{"formula": "low-density amorphous structure of InGaZnO4 at 5.53 grams per cubic centimetre", "case": "O atom (bonded to 2 In and 2 Ga; 3.89 Å from the defect) at an O vacancy holding one H (charge +1; as H on metal; the missing O was bonded to 2 In, 1 Ga and 1 Zn; nearest metals Ga at 1.7 Å, Zn at 2.0 Å, In at 2.6 Å, In at 2.9 Å and Ga at 3.2 Å)", "xc": "HSE06 on r2SCAN geometries", "remark": "such values missed their lab check; a learned potential made the glass", "C_Q(¹⁷O) [MHz]": -2.65}